With transition-state theory on optB88-vdW//r2SCAN+rVV10, we obtain for the reaction HfCp(NMe2)3 → C11H22HfN3* + H* (by C-H scission; HfCp(NMe2)3 = (cyclopentadienyl)tris(dimethylamido)hafnium) on clean (0001) facet of Co (0.84 nm² slab cell, gas phase at 10 Pa) (remark: r2SCAN+rVV10 missed its lab check on sticking probabilities; assumes that the H is carried off; crowded by its periodic images) a log10 of the net turnover frequency in s⁻¹ at 150 °C, neglecting competing reactions of 4.1, a log10 of the net turnover frequency in s⁻¹ at 250 °C, neglecting competing reactions of 4.1, a log10 of the net turnover frequency in s⁻¹ at 350 °C, neglecting competing reactions of 4.0 and a log10 of the net turnover frequency in s⁻¹ at 450 °C, neglecting competing reactions of 4.0. Calculations on the reaction Ru(tmm)(CO)3 → C7H5O3Ru* + H* (by C-H scission; Ru(tmm)(CO)3 = tricarbonyl(trimethylenemethane)ruthenium) at a full inhibitor layer of iodoethane (bound by EtI → C2H4* + I* + ½ H2; 2.5 per nm²) on bare Ru(0001) (1.57 nm² cell, gas at 10 Pa) with transition-state theory on rev-vdW-DF2//r2SCAN+rVV10 (remark: not checked against measurements; an unconfirmed saddle; assumes that the H is carried off; with estimated vibrations) yield a log10 of the net turnover frequency in s⁻¹ at 150 °C, neglecting competing reactions of -9.9, a log10 of the net turnover frequency in s⁻¹ at 250 °C, neglecting competing reactions of -8.3 and a log10 of the net turnover frequency in s⁻¹ at 350 °C, neglecting competing reactions of -7.1. Calculations on the reaction O-H* + MoCl5 → O-MoCl4* + HCl on α-cristobalite SiO2(101) slab terminated by single silanols at a coverage of 4.9 nm⁻² (1.63 nm² slab cell, gas phase at 10 Pa) with transition-state theory on rev-vdW-DF2//r2SCAN+rVV10 (remark: this method missed its lab check on sticking probabilities; a higher saddle may lie on the way; includes a surface proton's move) yield a log10 of the net turnover frequency in s⁻¹ at 150 °C, neglecting competing reactions of 4.2, a log10 of the net turnover frequency in s⁻¹ at 250 °C, neglecting competing reactions of 4.1, a log10 of the net turnover frequency in s⁻¹ at 350 °C, neglecting competing reactions of 4.0 and a log10 of the net turnover frequency in s⁻¹ at 450 °C, neglecting competing reactions of 3.7. Calculations on the reaction HfCl4 → HfCl3* + Cl* at a full inhibitor layer of diethyl sulfide (bound by Et2S → C4H9S* + ½ H2; 2.7 per nm²) on clean (111) facet of Cu (1.48 nm² slab cell, gas phase at 10 Pa) with transition-state theory on optB88-vdW//r2SCAN+rVV10 (remark: not checked against measurements; a higher saddle may lie on the way; the inhibitors move aside, over an unknown barrier; the product can fall back, so it assumes a further step that takes 1 s; with estimated vibrations) yield a log10 of the net turnover frequency in s⁻¹ at 150 °C, neglecting competing reactions of -6.7, a log10 of the net turnover frequency in s⁻¹ at 250 °C, neglecting competing reactions of -7.8 and a log10 of the net turnover frequency in s⁻¹ at 350 °C, neglecting competing reactions of -8.5. With transition-state theory on optB88-vdW//r2SCAN+rVV10, we obtain for the reaction BuSH → C4H9S* + H* (by C-H scission; BuSH = butanethiol) on clean (110) facet of Mo (1.12 nm² slab cell, gas phase at 10 Pa) (remark: r2SCAN+rVV10 missed its lab check on sticking probabilities; assumes that the H is carried off; with estimated vibrations) a log10 of the net turnover frequency in s⁻¹ at 150 °C, neglecting competing reactions of 4.2, a log10 of the net turnover frequency in s⁻¹ at 250 °C, neglecting competing reactions of 4.4, a log10 of the net turnover frequency in s⁻¹ at 350 °C, neglecting competing reactions of 4.3 and a log10 of the net turnover frequency in s⁻¹ at 450 °C, neglecting competing reactions of 4.3. Calculations on the reaction Mo(CO)5* + H2 → Mo(CO)4(H2)* + CO on hydroxylated monoclinic ZrO2(-111), with 4.5 bridging OH per nm², carrying the product of Mo(CO)6 → Mo(CO)5* + CO (1.33 nm² slab cell, gas phase at 10 Pa) with transition-state theory on r2SCAN+rVV10 (remark: not checked against measurements; the ligand could probably leave far faster unaided) yield a log10 of the net turnover frequency in s⁻¹ at 150 °C, neglecting competing reactions of -7.5, a log10 of the net turnover frequency in s⁻¹ at 250 °C, neglecting competing reactions of -5.2, a log10 of the net turnover frequency in s⁻¹ at 350 °C, neglecting competing reactions of -3.6 and a log10 of the net turnover frequency in s⁻¹ at 450 °C, neglecting competing reactions of -2.5. Calculations on the reaction OH* + CF3COOH → O2CCF3* + H2O on amorphous Al2O3 with 7.2 OH per nm² (1.11 nm² cell, gas at 10 Pa) with transition-state theory on rev-vdW-DF2//r2SCAN+rVV10 (remark: this method missed its lab check on sticking probabilities; no saddle was found; one patch of a glass that a learned potential made; the slab has a lower form; with estimated vibrations) yield a log10 of the net turnover frequency in s⁻¹ at 150 °C, neglecting competing reactions of 0.5, a log10 of the net turnover frequency in s⁻¹ at 250 °C, neglecting competing reactions of 0.8, a log10 of the net turnover frequency in s⁻¹ at 350 °C, neglecting competing reactions of 0.9 and a log10 of the net turnover frequency in s⁻¹ at 450 °C, neglecting competing reactions of 1.0. Calculations on the reaction O-H* + Hf(OtBu)4 → O-Hf(OtBu)3* + tBuOH (Hf(OtBu)4 = tetrakis(tert-butoxo)hafnium) at a full inhibitor layer of bis(dimethylamino)dimethylsilane (bound by SiMe2(NMe2)2 + H* → SiC4H12N* + C2H7N; 1.7 per nm²), less one molecule per cell, on amorphous HfO2 with 6.7×10¹⁴ OH/cm² (1.19 nm² slab cell, gas phase at 10 Pa) with transition-state theory on r2SCAN+rVV10 (remark: not checked against measurements; crowded by its periodic images; one patch of a glass that a learned potential made; with estimated vibrations) yield a log10 of the net turnover frequency in s⁻¹ at 150 °C, neglecting competing reactions of 4.0, a log10 of the net turnover frequency in s⁻¹ at 250 °C, neglecting competing reactions of 2.9 and a log10 of the net turnover frequency in s⁻¹ at 350 °C, neglecting competing reactions of 1.2. With transition-state theory on r2SCAN+rVV10, we obtain for the reaction SiH3(nBu) → C4H11Si* + H* (by C-H scission, with the H going to the surface's N; SiH3(nBu) = butylsilane) on clean TiN(100) (1.16 nm² slab cell, gas phase at 10 Pa) (remark: this method missed its lab check on sticking probabilities; the product can fall back, so it assumes a further step that takes 1 s; with estimated vibrations) a log10 of the net turnover frequency in s⁻¹ at 150 °C, neglecting competing reactions of -10.3, a log10 of the net turnover frequency in s⁻¹ at 250 °C, neglecting competing reactions of -11.0, a log10 of the net turnover frequency in s⁻¹ at 350 °C, neglecting competing reactions of -11.5 and a log10 of the net turnover frequency in s⁻¹ at 450 °C, neglecting competing reactions of -11.8. Calculations on the reaction [C4H10O3Si]H* + MoO2Cl2 → [C4H10O3Si]MoO2Cl* + HCl at a full inhibitor layer of butyltrihydroxysilane (bound by Si(nBu)(OH)3 + NH2* → SiC4H11O3* + NH3; 3.4 per nm²) on a-Si3N4 with an areal density of 4.3 per nm² for NH2 and 4.3 per nm² for NH (1.16 nm² slab cell, gas phase at 10 Pa) with transition-state theory on ωB97M-V//r2SCAN+rVV10 (remark: not checked against measurements; an unconfirmed saddle; its edge-sharing tetrahedra may be unusually reactive; one patch of a glass that a learned potential made; the separated products may be too high; the slab has a lower form; with estimated vibrations) yield a log10 of the net turnover frequency in s⁻¹ at 250 °C, neglecting competing reactions of -1.1, a log10 of the net turnover frequency in s⁻¹ at 400 °C, neglecting competing reactions of -1.1 and a log10 of the net turnover frequency in s⁻¹ at 550 °C, neglecting competing reactions of -1.0. With transition-state theory on optB88-vdW//r2SCAN+rVV10, we obtain for the reaction Mo(NtBu)2(NMe2)2 → Mo(NtBu)2(NMe2)* + NMe2* (Mo(NtBu)2(NMe2)2 = bis(tert-butylimido)bis(dimethylamido)molybdenum) at a full inhibitor layer of butylphosphonic acid (bound by BuPO3H2 → PC4H10O3* + ½ H2; 5.4 per nm²) on clean (110) facet of W (1.48 nm² slab cell, gas phase at 10 Pa) (remark: not checked against measurements; a surface atom is drawn up, over an unknown barrier; from a constrained structure, not a true saddle; its electronic state is in doubt; the final products' energy is unknown; with estimated vibrations) a log10 of the net turnover frequency in s⁻¹ at 150 °C, neglecting competing reactions of -125.2, a log10 of the net turnover frequency in s⁻¹ at 250 °C, neglecting competing reactions of -102.5 and a log10 of the net turnover frequency in s⁻¹ at 350 °C, neglecting competing reactions of -87.1. Calculations on the reaction Ru(tmm)(CO)3 → Ru(tmm)(CO)2* + CO (Ru(tmm)(CO)3 = tricarbonyl(trimethylenemethane)ruthenium) at a full inhibitor layer of acetic acid (bound by AcOH + OH* → C2H3O2* + H2O; 4.1 per nm²), less one molecule per cell, on amorphous TiO2 with 4.1×10¹⁴ OH/cm² (1.46 nm² slab cell, gas phase at 10 Pa) with transition-state theory on rev-vdW-DF2//r2SCAN+rVV10 (remark: not checked against measurements; from a constrained structure, not a true saddle; one patch of a glass that a learned potential made; with estimated vibrations) yield a log10 of the net turnover frequency in s⁻¹ at 150 °C, neglecting competing reactions of -13.5, a log10 of the net turnover frequency in s⁻¹ at 250 °C, neglecting competing reactions of -11.1 and a log10 of the net turnover frequency in s⁻¹ at 350 °C, neglecting competing reactions of -9.4.